Computed values

orthorhombic Ag4In2SnSb (space group Pmm2), neutral antisite Ag on the Sn sublattice, calculated in a cell of 32 atoms; PBE; average outward relaxation of the first-neighbor shell around the defect -0.189 Å; largest displacement magnitude among host-lattice atoms 0.905 Å
Hf2ZrNb2S10 (space group P1), neutral Hf-on-Nb antisite (site 1 of 2), 30-atom cell; r²SCAN+D3(BJ); average outward relaxation of the first-neighbor shell around the defect 0.028 Å; largest displacement magnitude among host-lattice atoms 0.081 Å
trigonal NbSSe (space group P3m1), neutral vacant S site (site 2 of 4), calculated in a cell of 36 atoms; PBE+D3(BJ); average outward relaxation of the first-neighbor shell around the defect 0.221 Å; largest displacement magnitude among host-lattice atoms 0.449 Å
rhombohedral GeSb2Te4 (space group R-3m), neutral vacant Te site (next to 3 Ge and 3 Te), calculated in a cell of 28 atoms; PBEsol; average outward relaxation of the first-neighbor shell around the defect -0.002 Å; largest displacement magnitude among host-lattice atoms 0.146 Å
HgSnNP (space group P3m1), neutral Sn-on-Hg antisite, 36-atom cell; PBE; average outward relaxation of the first-neighbor shell around the defect -0.155 Å; largest displacement magnitude among host-lattice atoms 0.206 Å
cubic CsRbSnCl6 (space group F-43m), neutral vacant Sn site, calculated in a cell of 36 atoms; PBEsol; average outward relaxation of the first-neighbor shell around the defect -0.168 Å; largest displacement magnitude among host-lattice atoms 0.848 Å
trigonal TaInSe2 (space group P3m1), neutral antisite Ta on the Se sublattice, calculated in a cell of 36 atoms; PBEsol; average outward relaxation of the first-neighbor shell around the defect -0.022 Å; largest displacement magnitude among host-lattice atoms 0.209 Å
orthorhombic HfZr2TiO8 (space group C222), neutral vacant O site (next to 1 Ti and 2 Zr), calculated in a cell of 36 atoms; r²SCAN; average outward relaxation of the first-neighbor shell around the defect -0.018 Å; largest displacement magnitude among host-lattice atoms 0.101 Å
trigonal Cd3HgS4 (space group P3m1), neutral vacant S site (site 3 of 4), calculated in a cell of 32 atoms; PBEsol; average outward relaxation of the first-neighbor shell around the defect -0.325 Å; largest displacement magnitude among host-lattice atoms 0.730 Å
cubic WO3 (space group Pm-3m), neutral vacant O site, calculated in a cell of 32 atoms; LDA; average outward relaxation of the first-neighbor shell around the defect 0.097 Å; largest displacement magnitude among host-lattice atoms 0.097 Å
rhombohedral SbAs (space group R3m), neutral vacant Sb site, calculated in a cell of 32 atoms; r²SCAN; average outward relaxation of the first-neighbor shell around the defect -0.014 Å; largest displacement magnitude among host-lattice atoms 0.142 Å
rhombohedral Ru4GeSi3 (space group R3), neutral vacant Ge site, calculated in a cell of 32 atoms; LDA; average outward relaxation of the first-neighbor shell around the defect -0.065 Å; largest displacement magnitude among host-lattice atoms 0.133 Å
trigonal MgZnO2 (space group P3m1), neutral vacant Zn site (site 2 of 3), calculated in a cell of 36 atoms; PBEsol; average outward relaxation of the first-neighbor shell around the defect 0.219 Å; largest displacement magnitude among host-lattice atoms 0.243 Å
monoclinic PtPdTe4 (space group P2_1/c), neutral vacant Pd site, calculated in a cell of 24 atoms; PBEsol; average outward relaxation of the first-neighbor shell around the defect -0.048 Å; largest displacement magnitude among host-lattice atoms 0.088 Å
Pb3Sn2S4Se (space group Cm), neutral Pb vacancy (site 3 of 3), 30-atom cell; PBE; average outward relaxation of the first-neighbor shell around the defect 0.166 Å; largest displacement magnitude among host-lattice atoms 0.262 Å
TiTaNi4 (space group F-43m), neutral Ti vacancy, 24-atom cell; PBE; average outward relaxation of the first-neighbor shell around the defect -0.051 Å; largest displacement magnitude among host-lattice atoms 0.325 Å
triclinic Si5Ge3 (space group P1), neutral vacant Ge site (site 3 of 3), calculated in a cell of 32 atoms; PBEsol; average outward relaxation of the first-neighbor shell around the defect -0.579 Å; largest displacement magnitude among host-lattice atoms 1.984 Å
rhombohedral Ga3Al4P7 (space group R3m), neutral vacant Ga site (site 2 of 3), calculated in a cell of 42 atoms; PBEsol; average outward relaxation of the first-neighbor shell around the defect -0.204 Å; largest displacement magnitude among host-lattice atoms 0.241 Å
monoclinic Hf3TiC4 (space group C2/m), neutral vacant Hf site (site 2 of 2), calculated in a cell of 32 atoms; PBEsol; average outward relaxation of the first-neighbor shell around the defect 0.090 Å; largest displacement magnitude among host-lattice atoms 0.123 Å
trigonal SnSi5C4Ge2 (space group P3m1), neutral antisite Si on the Ge sublattice (3-fold site), calculated in a cell of 48 atoms; PBE; average outward relaxation of the first-neighbor shell around the defect -0.028 Å; largest displacement magnitude among host-lattice atoms 0.051 Å
inverse Heusler Mn2CoSi (space group F-43m), neutral Co vacancy, 32-atom cell; PBE (remark: doubtful); average outward relaxation of the first-neighbor shell around the defect -0.108 Å; largest displacement magnitude among host-lattice atoms 0.184 Å
trigonal Mo4S7Se (space group P3m1), neutral vacant Mo site (site 1 of 4), calculated in a cell of 48 atoms; PBE+D3(BJ); average outward relaxation of the first-neighbor shell around the defect -0.009 Å; largest displacement magnitude among host-lattice atoms 0.033 Å
orthorhombic MoPt2Si3 (space group Pmc2_1), neutral vacant Mo site, calculated in a cell of 24 atoms; r²SCAN; average outward relaxation of the first-neighbor shell around the defect -0.075 Å; largest displacement magnitude among host-lattice atoms 0.145 Å
tetragonal HgBa2CuO4 (space group P4/mmm), neutral vacant O site (5-fold site), calculated in a cell of 32 atoms; r²SCAN; average outward relaxation of the first-neighbor shell around the defect -0.106 Å; largest displacement magnitude among host-lattice atoms 0.163 Å
hexagonal NbSe2 (space group P6_3/mmc), neutral vacant Nb site, calculated in a cell of 24 atoms; PBE+D3(BJ); average outward relaxation of the first-neighbor shell around the defect 0.029 Å; largest displacement magnitude among host-lattice atoms 0.077 Å
trigonal InAl5As6 (space group P-3m1), neutral vacant As site (site 3 of 3), calculated in a cell of 36 atoms; PBE; average outward relaxation of the first-neighbor shell around the defect 0.202 Å; largest displacement magnitude among host-lattice atoms 0.207 Å
hexagonal SnC (space group P6_3mc), neutral vacant C site (site 1 of 2), calculated in a cell of 32 atoms; PBEsol; average outward relaxation of the first-neighbor shell around the defect -0.051 Å; largest displacement magnitude among host-lattice atoms 0.105 Å
rhombohedral Sb2Te3 (space group R-3m), neutral antisite Sb on the Te sublattice (6-fold site), calculated in a cell of 35 atoms; PBE+D3(BJ); average outward relaxation of the first-neighbor shell around the defect -0.071 Å; largest displacement magnitude among host-lattice atoms 0.073 Å
CdZnO2 (space group P3m1), neutral Zn vacancy (site 1 of 2), 32-atom cell; r²SCAN; average outward relaxation of the first-neighbor shell around the defect 0.205 Å; largest displacement magnitude among host-lattice atoms 0.263 Å
YScN2 (space group P4/mmm), neutral Sc-on-Y antisite, 32-atom cell; r²SCAN; average outward relaxation of the first-neighbor shell around the defect -0.059 Å; largest displacement magnitude among host-lattice atoms 0.059 Å
Mo2Se3Te (space group P3m1), neutral Se vacancy (site 2 of 3), 24-atom cell; PBE+D3(BJ); average outward relaxation of the first-neighbor shell around the defect -0.056 Å; largest displacement magnitude among host-lattice atoms 0.070 Å
monoclinic SnMgO2 (space group P2_1/m), neutral vacant Sn site, calculated in a cell of 32 atoms; PBEsol; average outward relaxation of the first-neighbor shell around the defect 0.215 Å; largest displacement magnitude among host-lattice atoms 0.631 Å